Computed values

[PET-OMAD-S (machine-learned potential)] (110)-oriented tetragonal Y₂AuAg₃ surface [P4mm, tetragonal], t_film = 10.4 Å: surface formation energy = 1.0 J m⁻²
[r2SCAN+SOC] Sc4Ag2ZnGa [R-3m], (11-20) surface, 11.8 Å film: E_vac − EF = 3.9 eV
[OFR2] hexagonal NbW₄CrN₆ [P6̄m2, hexagonal], neutral vacant N site (next to 6 W), 48-atom simulation cell, with respect to the elemental phases (remark: not the ground state; doubtful: it includes the strain energy of another functional's geometry): defect formation energy = 0.6 eV
[DFT-LDA] orthorhombic BaMgGe [Pnma, orthorhombic] (remark: doubtful: it includes the strain energy of another functional's geometry): heat of formation = -0.6 eV atom⁻¹